Simulation summary

1. Mg6InSn (P4/mmm): LDA atomic volume 22 A^3/atom